Computed values

Compound & Symmetry & Case & Theory & Remark & Result \\
\hline
Zn$_3$Ni$_2$Rh & P4/mmm, No. 123 & Co$_{Ni}$, 1 in 8 & r²SCAN & - & near-Fermi-level density of states (DOS, window half-width ≈ 0.4 eV) 0.426 states/eV per atom \\
NbTiPb$_2$O$_6$ & P4/mmm, No. 123 & Sn$_{Pb}$, 1 in 8 & HSE & - & near-Fermi-level density of states (DOS, window half-width ≈ 0.4 eV) 0.238 states/eV per atom \\
La$_2$Ag$_2$SiSn & P3m1, No. 156 & Ag$_{Si}$ (q = 0), 24-atom cell & HSE & doubtful: the cells may differ in a second way, such as a distortion that only some of them made, so their differences needn't come from the stated change & near-Fermi-level density of states (DOS, window half-width ≈ 0.4 eV) 0.339 states/eV per atom \\
Ca4Ir4RuAu3 & P2/m & - & GGA-PBEsol & - & longitudinal sound speed in the polycrystalline material 4.244 km s⁻¹; S-wave velocity of the polycrystalline material 2.166 km s⁻¹; Θ$_D$ (elastic) 273.4 K \\
GaB$_2$P$_3$ & Cm, No. 8 & S$_{P}$ (site 2 of 6), 1 in 12 & r2SCAN+D3(BJ) & - & substitutional energy 1.21 eV \\
Ga$_5$PdRh$_4$ (101) & P4/mmm, No. 123 & 11.6 Å film & PET-OMat-S (machine-learned potential) & - & surface energy per unit area 1.66 J/m² \\
BiGaNi$_2$Hf$_2$ & Fdd2, No. 43 & As$_{Bi}$, 1 in 4 & HISS+SOC & - & calculated widest gap in the density of states around E$_F$ 0.444 eV; calculated HOMO-LUMO gap 0.444 eV \\
Cr$_2$O$_3$ (010) & Immm, No. 71 & 7.7 Å film & PBEsol+U & not the ground state & maximum site-projected spin moment 3.000 Bohr magnetons \\
Al$_6$Ni$_3$Cu & Amm2, No. 38 & - & OFR2 & - & atomic volume 12.6 A^3/atom \\
Fe2CoPt & I-4m2 & - & GGA-PBEsol & - & C$_{12}$ 223.9 GPa; C$_{13}$ 166.1 GPa; C$_{33}$ 293.0 GPa; C$_{44}$ 93.51 GPa; maximum site-projected spin moment 2.707 Bohr magnetons; Poisson's ratio (Voigt–Reuss–Hill average) 0.356 \\
TlCaI$_3$ & P2$_1$/m, No. 11 & - & r2SCAN+rVV10 & - & hole conductivity effective mass (directional harmonic mean) 0.730 mₑ \\
V6AlSn & Pm-3 & - & PBEsol+DMFT & - & calculated E$_{gap}$ 0.00 eV \\
V4Cr5 & I4/mmm & (100) surface, 8.6 Å film & LDA & - & work function φ 3.84 eV \\
SrZnSbF & P4/nmm & - & HISS & - & calculated widest gap in the density of states around E$_F$ 0.741 eV; calculated HOMO-LUMO gap 0.741 eV \\
ZnCd$_3$Mg$_2$Te$_6$ & Cm, No. 8 & - & WC & doubtful: it includes the strain energy of another functional's geometry & ΔE$_f$ -0.51 eV/atom \\
NiFeCaSi$_2$ & I-4m2, No. 119 & Cr$_{Fe}$, 1 in 5 & r²SCAN & - & lattice constant a 3.988 angstrom; c 9.813 angstrom; average distance from the dopant site to its 4 nearest neighbors 2.420 angstrom; change in cell volume per atom 4.275 % \\